[B2GP-PLYP-D3(BJ)//ωB97X-D3(BJ)] gas-phase dissociative electron attachment e⁻ + SiF3(OtBu) → SiF2(OtBu)⁻ + F (remark: not checked against measurements): thermodynamic threshold energy at 0 K = 5.12 eV